{"compound": "gas-phase dissociative electron attachment e⁻ + YCl2(OtBu) → YCl(OtBu) + Cl⁻", "method": "CCSD(T)//ωB97X-D3(BJ)", "remark": "not checked against measurements", "thermochemical threshold at 0 K [eV]": 1.77}
{"compound": "Ti5Si3", "space_group": "P6_3/mcm", "system": "Si_Ti-V_Ti pair", "method": "DFT (r2SCAN)", "remark": "not checked against measurements; a lower path may exist; uses lower magnetic states in which it wasn't relaxed; the path runs obliquely to this direction", "pressure derivative of the migration enthalpy, ∂H_m/∂p, for hops along c [Å^3]": 1.0, "magnitude of the imaginary frequency at the saddle point along c [THz]": 4.9}
{"compound": "anatase-phase TiO2 (space group I41/amd) with 0.781% of the O atoms replaced by Cl (4.6×10²⁰ cm⁻³)", "system": "neutral dopant superlattice, lattice fixed at the undoped r2SCAN value, C_s site, without SOC", "method": "LAK on r²SCAN geometries", "remark": "not checked against measurements; another form is close in energy, and other methods may prefer it", "M_rms·V_cell for dopant scattering of electrons (q = 0.66 Å⁻¹, states 0.12 eV from E_c) [eV Å³]": 28}
{"compound": "c-Si", "system": "Ge–Se complex (Ge_Si–Se_Si), defect charge +1, electron spin 1/2, point symmetry close to C_3v", "method": "DD-PBE0 on HSE06 geometries", "remark": "probably depends on the cell's size", "combined contribution of all germanium atoms to the net spin magnetisation [electrons]": 0.13, "combined contribution of all selenium atoms to the net spin magnetisation [electrons]": 0.03, "combined contribution of all silicon atoms to the net spin magnetisation [electrons]": 0.84}